Computed values

Formula & Symmetry & System & Functional & Result \\
\hline
V-Au compound V₈Au & I4/mmm, #139 & +2% biaxial strain in (001), no Poisson relaxation & HSE12 & calculated band gap 0.00 eV \\
SbS₂ & C2/m, #12 & (001) in-plane biaxial strain of -1% & r²SCAN+rVV10+SOC & V/N 23.0 Å3/atom \\